{"compound": "gallium monophosphide", "system": "As_Ga defect, charge -1, spin 1/2, about C3v symmetry, nucleus: P with 3 Ga at 2.32 Å, 3.17 Å from the atom with the most spin", "method": "DD-PBE0 on HSE06 geometries", "remark": "a mean over unlike nuclei or directions; the isotropic part lacks core polarization", "³¹P isotropic hyperfine interaction a_iso [MHz]": 109, "axial hyperfine parameter b of phosphorus-31 (with A∥ = a + 2b) [MHz]": 6.38}